unsupported c-ZrO$_{2}$(111) film (P$\bar{4}$3m, 5 cation layers), at +3% biaxial strain, bare, held to its symmetry | r2SCAN+rVV10 (remark: not checked against measurements) | longitudinal in-plane stress along the cell's 7.43 Å side in an equally strained bulk crystal (tension taken as positive) 7.71 GPa | in-plane normal stress of the equally strained bulk transverse to the 7.43 Å lattice vector (positive in tension) 7.71 GPa | magnitude of the in-plane shear component of the bulk stress tensor at the same strain (x along the 7.43 Å cell vector) 0.00 GPa